compound, space group, case, functional, remark, result
"dried amorphous SiO2, with strained, exposed Si and 1.4 free OH per nm²", -, "reaction O-H* + WF6 → O-WF5* + HF (first ligand exchange), cell area 1.45 nm²", r2SCAN+rVV10, one patch of a glass that a learned potential made, "highest occupied level of the slab (after the step, with any gaseous product gone, relative to vacuum) -8.05 eV; lowest unoccupied level of the slab (after the step, with any gaseous product gone, relative to vacuum) -4.93 eV; change in the cell's outward dipole (after the step, with any gaseous product gone, from the surface before the step) -0.04 e Å"
2×1 reconstruction of clean Si0.25Ge0.75(001), -, "band of the Si-P stretch of PH2 bonded to Si (mixed with the motion of the slab's own bonds; one mode per cell) at the reacting site after the step PH3(g) → PH2* + H* (at the two atoms of one dimer (bare Si and bare Si)), 2.5 nm² surface cell", rev-vdW-DF2, not checked against measurements; the product may have lower forms, "infrared intensity (per cell, field normal to the surface) 2.3 km/mol"
beta-Ga2O3, C2/m, "Li on Ga's site next to Sn on Ga's site, charge +1, spin 1, on the Ga site with 4 O at a mean 1.84 Å and the Ga site with 6 O at a mean 2.00 Å, about Cs symmetry, nucleus: Ga with 4 O at 1.82 to 1.86 Å, 3.31 Å from the atom with the most spin, mean of 2 alike", HSE, -, net spin on the atom (in its Voronoi cell) -0.002 electrons; net s spin on the atom (in its PAW sphere) -0.001 electrons; net p spin on the atom (in its PAW sphere) -0.001 electrons
gaseous WO2(OiPr)2, -, name: diisopropoxodioxotungsten, G0W0@ωB97X-D3(BJ)//ωB97X-D3(BJ), not checked against measurements, "binding energy of occupied level 13 (counted from the highest, with levels of like energy grouped) 15.4 eV; binding energy of occupied level 14 (counted from the highest, with levels of like energy grouped) 16.1 eV; binding energy of occupied level 15 (counted from the highest, with levels of like energy grouped) 16.9 eV; binding energy of occupied level 16 (counted from the highest, with levels of like energy grouped) 20.0 eV; binding energy of occupied level 17 (counted from the highest, with levels of like energy grouped) 22.9 eV; binding energy of occupied level 18 (counted from the highest, with levels of like energy grouped) 24.9 eV"
the reaction Al(EtCp)Cl2* → AlCl2* + (EtCp)* on Al-terminated Ni2Al3(10-11), -, -, rev-vdW-DF2, -, Al-C distance in the transition state (breaking bond) 2.48 Å; magnitude of the transition state's imaginary frequency (rigid slab) 85 cm-1; net Bader charge on the adsorbate in the transition state -2.64 e; zero-point correction to the forward barrier -0.06 eV
wurtzite gallium mononitride, -, "nitrogen vacancy defect adjacent to gallium-site magnesium, net spin moment: 1 μB for charge +1, 0 μB for charge 0", r²SCAN, one charge is never the lowest (negative U), mass-weighted displacement ΔQ between the charge states (+1/0) 3.44 amu^½ Å; largest displacement of an atom between the charge states (+1/0) 0.25 Å
"CHNH2 adsorbate on D0₂₃-type ZrAl3(110), Al termination", -, -, r2SCAN+rVV10//rev-vdW-DF2, the same calculation in rev-vdW-DF2 missed its lab check, "formation energy (against CH4(g), NH3(g) and H2(g)) 1.36 eV"
"layered hexagonal ZnO with Ga donors on 8.33% of the cation sublattice and compensating metal-site vacancies on 4.17% of it, flat layers imposed", -, "0 GPa, Zn42Ga4O48 quasirandom supercell, single configuration", r²SCAN, -, lattice constant a 3.415 Å; lattice constant c 4.444 Å
HBr-modified Si(100) (6.8 HBr nm⁻² added to the bare p(2×2) buckled-dimer surface), -, "recoil ejection of SiBr3(SiH) from the surface, recoil group: whole SiBr3(SiH), direction: outward normal, Si-Si bonds to surface: 2, depth of group's Si below highest atom: 3.10 Å, cell: 1.18 nm², temperature: 0 K", r2SCAN molecular dynamics, not checked against measurements, outward kinetic energy left to the SiBr3(SiH) once it has escaped (estimated after a recoil of 7.341 eV) 0.08 eV; outward kinetic energy left to the SiBr3(SiH) once it has escaped (estimated after a recoil of 7.745 eV) 0.26 eV
the reaction Ta(CH3O)(NH2)* → Ta(CH3OH)(NH)* on N-terminated ε-TaN(10-11), -, -, harmonic transition-state theory on r2SCAN+rVV10//rev-vdW-DF2, the same calculation in rev-vdW-DF2 missed its lab check on barriers, log10 of the forward rate constant in s⁻¹ (200 °C) -5.3; log10 of the forward rate constant in s⁻¹ (300 °C) -2.3; log10 of the forward rate constant in s⁻¹ (400 °C) -0.1; log10 of the backward rate constant in s⁻¹ (300 °C) 8.4
"bare Ge(100), with buckled dimers (p(2×2))", -, "surface Ge atom (bonded to 3 Ge, and to C of the adsorbate; 0.4 Å below the adsorbate-free surface's top heavy atom) beside reacted Pt(MeCp)Me3 (split into C8H13Pt (on Ge) and CH3 (on Ge)), coverage 0.78 per nm²", r2SCAN ΔSCF on r2SCAN+rVV10 geometries, "its lab check passed, but had no case like this; a 3p hole stands in for the 3d one; other products may be lower", "core-level Ge 3d5/2 binding energy (from the vacuum level of the adsorbate-free surface, calibrated to one measured line) 33.54 eV; core-level Ge 3d5/2 binding-energy shift (relative to the substrate's own line) -0.26 eV; initial-state part of the Ge 3d5/2 shift (relative to the substrate's own line) -0.40 eV; final-state (screening) part of the Ge 3d5/2 shift (relative to the substrate's own line) 0.14 eV"
In interstitial near the amorphous HfO2/amorphous In3GaZn2O8 interface, -, "5.3 Å into the amorphous HfO2 from interface 1, bonded to 6 O at charge +3, bonded to 1 Hf + 4 O at charge +1, Fermi level at the VBM of amorphous In3GaZn2O8, against tetragonal In", r²SCAN, one site in one model; includes a wider rearrangement of the stack; the defect moves or rebonds away from this site; not converged with the cell's size; not checked against measurements, formation energy (charge +2) 0.22 eV; formation energy (charge +1) 1.48 eV
"bare WC(0001), ending in W", -, "ordered monolayer of the phosphonic acid C18H39O3P (R-PO(OH)2 → RPO3H* + ½ H2, R = octadecyl), coverage 3.9 molecules nm⁻², 2 per surface cell", rev-vdW-DF2, this kind of calculation missed its lab check; such changes were mostly too negative, change in work function on coating -2.82 eV
INT2 of the aqueous acid hydrolysis of the Ge–O bond in the Ge(OH)3–OGe(OH)3 cluster (GeO2 model) with H3O⁺, -, "1 further explicit water, etchant at 1 mol/L, associative path; at this point: adduct", B3LYP-D4/C-PCM, -, Ge-O distance (bond to the leaving group) 1.945 Å
rutile GeO2, P42/mnm, "Ga on Ge's site, charge 0, spin 1/2, about Cs symmetry, nucleus: O with 3 Ge at 1.89 to 1.90 Å, 2.64 Å from the atom with the most spin, mean of 2 alike", r2SCAN on HSE06 geometries, in a test radical the isotropic part was over 25% off the all-electron value, isotropic ¹⁷O hyperfine coupling a -4.24 MHz; axial ¹⁷O hyperfine coupling b (A∥ = a + 2b) -6.58 MHz
amorphous In-Zn oxide (In:Zn = 2:1), -, "O atom (bonded to 4 Zn; 3.34 Å from the defect) at an O vacancy (charge +2; the missing O was bonded to 3 In and 1 Zn; nearest metals Zn at 2.1 Å, In at 2.4 Å, In at 2.5 Å, In at 3.0 Å and Zn at 3.7 Å)", r²SCAN, "not checked against measurements; a learned potential made the glass; includes a lasting rearrangement of the glass; without the cell's charged background, about 0.2 eV higher per unit of positive charge; with the core hole its sign may differ", initial-state O 1s binding-energy shift (relative to its element's mean in the defect-free film) 0.57 eV; initial-state O 1s binding-energy shift (relative to the same atom without the defect) 0.16 eV
amorphous InGaZnO_x (In/Ga/Zn molar ratio 1/4/1), -, "O atom (neighbours Ga at 1.83 Å (which has 4 O), Ga at 1.87 Å (5 O), Ga at 2.01 Å (6 O)), pristine structure from quench run 2, 1 eV line broadening, absolute energy scale set by the measured peak of ZnO", LAK with a full core hole on r2SCAN geometries, such values missed their lab check; a learned potential made the glass, onset of the O K-edge absorption (where the cross-section reaches 0.25 Mb) 532.95 eV; centroid of the O K-edge absorption (over 528 to 548 eV) 539.06 eV; peak energy of the O K-edge absorption (1st of 2 peaks) 535.6 eV; peak energy of the O K-edge absorption (2nd of 2 peaks) 540.4 eV
monoclinic (P21/c) Hf0.5Zr0.5O2 with Gd on 12.5% and Si on 6.25% of cation sites and compensating vacancies on 3.12% of O sites, -, "0 GPa, Hf13Zr13Gd4Si2O62 quasirandom supercell, single configuration", HSE, -, mean static permittivity (at fixed strain) 17.6; lowest principal static permittivity (at fixed strain) 15.9; middle principal static permittivity (at fixed strain) 17.9; highest principal static permittivity (at fixed strain) 19.1
BN, F-43m, "C on B's site next to O on N's site, charge +1, C3v symmetry, atom: the defect's C, with 3 N as neighbours", r²SCAN, -, "single-atom (Einstein) wavenumber (stiffest axis, with all other atoms held) 1021 cm-1; single-atom (Einstein) wavenumber (middle axis, with all other atoms held) 1013 cm-1; single-atom (Einstein) wavenumber (softest axis, with all other atoms held) 643 cm-1"
α-In2Se3-type monolayer of Al2Se3 at the transition state of uniform reversal with its dipole opposite to the polar form's, -, "4-fold metal below, 6-fold metal above, D/ε0 applied along the layer normal, positive up, atoms held in place", GGA-PBEsol, not checked against measurements, energy relative to its polar form at -2 V/nm 106.68 meV per 5-atom cell; energy relative to its polar form at -1 V/nm 86.97 meV per 5-atom cell; energy relative to its polar form at -0.4 V/nm 75.18 meV per 5-atom cell; energy relative to its polar form at 0 V/nm 67.32 meV per 5-atom cell; energy relative to its polar form at 0.4 V/nm 59.48 meV per 5-atom cell; energy relative to its polar form at 1 V/nm 47.74 meV per 5-atom cell
antiparallel GaSe-type AlSe/HfSe2 heterobilayer (AlSe on top) in AbC/BaaB stacking, -, "bottom-up stacking notation, uppercase anions, strained into a commensurate 1×1 cell", rev-vdW-DF2, not checked against measurements, valence band maximum relative to the vacuum above -5.695 eV; conduction band minimum relative to the vacuum above -5.174 eV
non-crystalline In-Zn oxide of metal composition In:Zn = 5:1, -, "O atom (bonded to 4 In; 3.35 Å from the defect) at an O vacancy (charge 0; the missing O was bonded to 1 In and 2 Zn; nearest metals Zn at 1.6 Å, Zn at 1.6 Å, In at 1.8 Å, In at 3.1 Å and In at 3.6 Å)", r²SCAN, such values missed their lab check; a learned potential made the glass, quadrupole coupling C_Q of ¹⁷O 2.41 MHz; field-gradient asymmetry η 0.67
CuAu-I ordered InGaAs2, -, "indium vacancy defect adjacent to gallium-site silicon, In and Ga in alternate (001) planes (the real alloy is mostly random), charge 0, C1 symmetry, local vibrational mode: the highest of 3", r²SCAN, -, share of the mode's kinetic energy (on the defect's Si) 0.83; share of the mode's kinetic energy (on an As 2.40 Å from the defect's Si) 0.10; share of the mode's kinetic energy (on an As 2.43 Å from the defect's Si) 0.04; angle of the motion from the c axis (for the defect's Si) 55 degrees
"Si0.5Ge0.5(100), with OH on each dimer's Si and H on its Ge, on alternate sides of the row", -, "band of the Si-O stretch of OH bonded to Si (mixed with the bend of OH bonded to Si; motion of the slab's own bonds; the higher in wavenumber of 2 such; 3 modes per cell) at the reacting site before the step O-H* + HfCl4 → O-HfCl3* + HCl, 1.2 nm² cell", GGA-PBEsol, one random arrangement of the alloy, mean length of the stretching bonds 1.670 Å